At the G0W0@ωB97X-D3(BJ)//ωB97X-D3(BJ) level, gaseous Nb(NtBu)F3 (name: (tert-butylimido)trifluoroniobium) (remark: not checked against measurements) shows an electron binding energy of occupied level 7, numbered downward from the highest with degenerate levels taken together of 15.0 eV, an electron binding energy of occupied level 8, numbered downward from the highest with degenerate levels taken together of 15.5 eV, an electron binding energy of occupied level 9, numbered downward from the highest with degenerate levels taken together of 15.7 eV, an electron binding energy of occupied level 10, numbered downward from the highest with degenerate levels taken together of 15.7 eV, an electron binding energy of occupied level 11, numbered downward from the highest with degenerate levels taken together of 16.1 eV and an electron binding energy of occupied level 12, numbered downward from the highest with degenerate levels taken together of 16.2 eV.
According to r2SCAN, the Co-Mn pair (Co on Cu's site and Mn on Cu's site) in Cu (space group Fm-3m, cubic) (periodic simulation cell of 108 sites) (remark: not checked against measurements; a lower filling of the d orbitals may be missing; only an order of magnitude, with no vibrational entropy) has a log10 of the equilibrium association constant K = [XY]/([X][Y]) in dilute solution at 100 °C (pair and free-solute concentrations per host atom) of 2.0 and a log10 of the equilibrium association constant K = [XY]/([X][Y]) in dilute solution at 400 °C (pair and free-solute concentrations per host atom) of 1.8.
At the RPBE + harmonic transition-state theory on rescaled r²SCAN geometries and vibrations level, Br migration by the interstitial mechanism in Ti2N (space group P42/mnm) (in the slowest direction, within the (001) plane) (remark: not checked against measurements; the small cell strains the saddle, raising its energy; one saddle of the network is mostly a move of host atoms, with an assumed prefactor; rough, as the barrier is comparable to kT) shows a log10 of the diffusion coefficient in m²/s at 100 °C of -35.4, a log10 of the diffusion coefficient in m²/s at 400 °C of -22.6, a log10 of the diffusion coefficient in m²/s at 800 °C of -16.7, an activation energy for diffusion from the Arrhenius slope at 400 °C of 2.12 eV and a log₁₀[D₀/(m² s⁻¹)] at 400 °C of -6.7.
At the HSE06 level, oxygen vacancy (V_O) in the vicinity of the Al2O3/Si(001) interface (at 1.0 Å from interface 2 into a-Al2O3 (bottom Si(001) face / a-Al2O3), site bonded to 2 Al plus 1 Si) (remark: one site in one model; one charge is only metastable; a nearby site is lower; a lower state of another sort isn't counted; this method missed its lab check; includes rebonding) shows a ΔQ = (Σ m_i ΔR_i²)^½ between charge states +1 and 0 of 14.4 amu^½ Å.
At the ωB97M-V/SMD//B3LYP-D4 level, the splitting of the silicon model compound SiF3-SiH(SiH3)2 at the Si-Si bond by the F⁻ anion in water (associative attack at 1 molar etchant, with 3 more water molecules included explicitly) (remark: this method missed its lab check) shows a G(first intermediate, adduct) − G(separated reactants) at 25 °C of -29.1 kJ/mol, a G(TS2) − ΣG(isolated reactants) for the Si–O bond-forming step at 25 °C of -10.2 kJ/mol, a Gibbs energy ΔG of the 2nd intermediate (addition complex) relative to the infinitely separated reactants at 25 °C of -15.3 kJ/mol, a ΔG of the third saddle point relative to separated reactants, breaking of the Si-Si bond, 25 °C of 24.7 kJ/mol, a G(Int3) − G(separated reactants) at 25 °C (Int3: bond cleaved, new group on the centre) of 6.4 kJ/mol and a Gibbs energy ΔG of the post-reactive complex relative to the reactants at infinite separation (25 °C) of -126.7 kJ/mol.
According to harmonic transition-state theory on optB88-vdW//rev-vdW-DF2, the reaction Si3H8* → SiH3SiH2SiH2* + H* on Si-terminated tetragonal MoSi2(112) precovered with 9.7 CO per nm² (surface cell area 1.24 nm²) (remark: the same calculation in rev-vdW-DF2 missed its lab check on clean surfaces' barriers; the layer has a lower arrangement that the search missed; the surface itself rearranges; counts from the reactant's rearranged layer; the top may be too high, as its layer is in a higher form than the reactant's; may include a further rebuilding of the surface; any barrier to entering the layer is left out) has a log10 of the reactive sticking coefficient at 300 °C, neglecting site blocking by the layer of -14.8.
At the B2GP-PLYP-D3(BJ)//ωB97X-D3(BJ) level, the gas-phase ion-pair formation e⁻ + Pd(OH)(dmap) → Pd(dmap)⁺ + OH⁻ + e⁻ (dmap: 1-dimethylamino-2-propoxo) (remark: not checked against measurements) shows a thermochemical threshold E_th(0 K) of 7.81 eV.
At the rev-vdW-DF2 level, the reaction Ir(acac)3* → Ir(CH3C(O)CC(CH3)O)(acac)2* + H* on Ir(111) precovered with 3.1 C2H5 per nm² (1.61 nm² cell, acac: acetylacetonate) (remark: this method missed its lab check on clean surfaces' barriers; the barrier may be too high, as the path starts above the reactants' lowest state; any barrier to entering the layer is left out) shows an E_TS relative to the gas-phase reactant of -0.61 eV.
According to r²SCAN+rVV10, the reaction O-H* + Hf(NEtMe)4 → O-Hf(NEtMe)3* + HNEtMe (first ligand exchange) on chlorinated α-Al2O3(0001) (terminal Cl: 5.1 per nm², bridging OH: 5.1 per nm²) (1.37 nm² surface cell) has a change in zero-point energy on adsorption, before reaction of 0.00 eV.
According to DD-r²SCAN, a carbon–vacancy defect pair (C(N)–Vac(N)) in sinoite (Si2N2O) (charge-state-specific ground-state geometry) (remark: the pair may not be bound; not checked against measurements) has a ΔV_rel (q = -2, E_F = E_V) of 8.2 Å^3, a ΔV_rel (q = -2, E_F = E_C) of -12.1 Å^3, a dE_f/dε_∥ ((001) biaxial strain, tension positive, charge state -2, E_F = E_VBM) of 57 meV/% and a strain sensitivity of the charged-state formation energy at the VBM, q = -2, uniaxial tensile stress along [100], signed per unit tensile strain of -51 meV/%.
According to HSE06, the F-decorated O vacancy close to the interface of Si4O5N2 on Si(001) (0.6 Å into the a-Si4O5N2 from interface 1) (remark: one site in one model; not checked against measurements) has a binding energy of F relative to a free F atom (positive if bound), charge state +1 before and after binding of 6.77 eV, a binding energy of F relative to a free F atom (positive if bound), charge state 0 before and after binding of 5.70 eV, a binding energy of F relative to a free F atom (positive if bound), charge state -1 before and after binding of 6.72 eV, an energy gained on binding a free fluorine atom when the Fermi level lies at the valence band maximum of silicon of 6.15 eV, an E_b vs. free F atom (E_F at Si midgap, positive if bound) of 5.70 eV and a fluorine binding energy referenced to the free atom for a Fermi level at the silicon conduction band edge (positive when bound) of 6.23 eV.
At the HSE06 level, N_O point defect close to the interface of amorphous HfO2 on amorphous In3GaZn2O8 (2.6 Å into the a-In3GaZn2O8 from interface 1) (remark: one site in one model; a metastable level; the glass itself may hold the carrier; this method missed its lab check) shows a (0/-1) charge transition level above the VBM of amorphous In3GaZn2O8 of 1.28 eV.
At the rev-vdW-DF2 level, CH3CH(CH3)N/NiAl(100) (Al-terminated) shows an adsorbate net charge from Bader charge analysis of -1.50 e, a work function shift on adsorption at 1 adsorbate per 1.0 nm² of -0.15 eV and an ω_max of the adsorbate (harmonic) of 3007 cm⁻¹.
According to PBEsol ΔSCF on r²SCAN geometries, a magnesium–titanium defect pair (Mg(Si)–Ti(Si)) in 4H-SiC (space group P6_3mc, hexagonal) (4H polytype, charge -2, on the Si site with 4 C at 1.88 to 1.89 Å, atom: Ti with 4 C at 1.91 to 2.04 Å, part of the defect) (remark: such values missed their lab check, which had only other elements) has a Ti 2p core-level binding energy shift relative to substitutional Ti on the Si site in charge state 0 of -1.10 eV.
At the r²SCAN+rVV10 level, the reaction Ba(TMEDA)* + 2 F* → Ba vacancy + BaF2(TMEDA)(g) (TMEDA = tetramethylethylenediamine) at a top Ba atom (originally bonded to 7 F) on (111) surface of BaF2 (1.48 nm² surface cell) (remark: not checked against measurements) shows an E_des of the etch product of 5.68 eV.
At the PBEsol ΔSCF on r²SCAN+rVV10 geometries level, a surface Ti atom (bonded to 2 F and 4 O, and to O of the adsorbate; 1.5 Å below the adsorbate-free surface's top heavy atom) beside intact adsorbed MeOH on F-covered anatase TiO2(101) surface with 5.2 nm⁻² terminal and 5.2 nm⁻² bridging F (adsorbate coverage of 0.86 per nm²) (remark: its lab check passed, but had no case like this; less sure for a transition metal in a compound) shows a binding energy offset of the titanium 2p3/2 photoemission peak from the substrate's own peak of 0.69 eV.
At the r²SCAN+rVV10//rev-vdW-DF2 level, Al(N(CH3)2)2(Me-amd) adsorbed on Al-terminated Ni2Al3(10-11) (Me-amd: N,N'-dimethylacetamidinate) (remark: the same calculation in rev-vdW-DF2 missed its lab check) shows an E_ads (negative if bound) of -3.42 eV and a formation energy relative to Al(s), CH4(g), NH3(g) and H2(g) of 4.34 eV.
According to HSE06 (partly with r²SCAN force constants) + T-matrix and Boltzmann transport, substitutional zinc on the silicon site (Zn(Si)) in β-Si3N4 (defect conc. 1E20/cm³, zero charge, 2 unpaired e⁻, directional avg.) (remark: the same calculation in r2SCAN missed its lab check; leaves out scattering by the defect's spin or reorientation; may not be converged in the phonon mesh; this method makes the pure crystal's conductivity far too high; the force constants are rough) has an additional thermal resistivity at room temperature of 10 m K/kW.
According to PBE0-D3(BJ)//ωB97X-D3(BJ), gaseous SbCl3(NHMe2) (name: trichloro(dimethylamine)antimony) (remark: not checked against measurements) has an IP_vert of 9.05 eV, an adiabatic ionization potential (cation consists of loosely bound fragments) of 8.00 eV, an electron affinity at the fixed neutral geometry of 0.15 eV, an adiabatic electron affinity of 1.62 eV and an anion vertical electron detachment energy (VEDE) of 3.33 eV.
At the HSE06 on r²SCAN geometries level, an O atom (bonded to 1 In, 1 Ga and 1 Zn at 1.85 to 2.27 Å) in amorphous oxide with a metal composition of In:Ga:Zn = 1:2:1 (defect-free quenched configuration #6) (remark: such values missed their lab check; a learned potential made the glass) shows a ¹⁷O quadrupole coupling C_Q (eQV_zz/h) of 5.54 MHz.
According to r²SCAN+rVV10, a surface Ge atom (bonded to 3 Ge, and to C of the adsorbate; 0.7 Å below the adsorbate-free surface's top heavy atom) beside reacted W(CO)6 (split into C5O5W (on Ge) and CO (on Ge)) on Ge(100)-p(2×2) (clean, buckled dimers) (adsorbate coverage of 0.78 per nm²) (remark: other products may be lower) has a minimum bond distance r_min(Ge–Ge) of 2.50 Å, a longest Ge-Ge bond distance of 2.58 Å and a surface–adsorbate Ge–C bond length of 1.97 Å.
At the PBEsol on HSE06 geometries level, substitutional molybdenum on the zirconium site (Mo(Zr)) in m-ZrO2 (charge +1, spin 1/2, about C1 symmetry, nucleus: Zr with 7 O at 2.03 to 2.28 Å, 3.32 Å from the atom with the most spin) (remark: not checked against measurements) shows a quadrupolar coupling constant of ⁹¹Zr of -25.2 MHz.
According to rev-vdW-DF2, the reaction Ru(C2H5)Cp(CO)2* → Ru(C2H5)(CO)2* + (Cp)* on Ru(0001) precovered with 10.1 H per nm² (surface cell area 1.59 nm²) (remark: this method missed its lab check on clean surfaces' barriers; the barrier may be too high, as the path starts above the reactants' lowest state; the search may have missed a lower arrangement of the layer; DFT didn't follow the whole path) has a barrier height from the adsorbed reactant to the transition state of 1.34 eV and an E_TS relative to the gas-phase reactant of -1.12 eV.
According to HSE06, free-standing GaS monolayer with an Pt adatom (remark: a charge is only barely stable; such values missed their lab check) has a trap level E_t − E_v (+1/0) of 0.08 eV, a trap depth E_c − E_t (+1/0) of 3.16 eV and a Fermi-level position of the +1/0 charge-state transition, with the vacuum level as zero of -6.70 eV.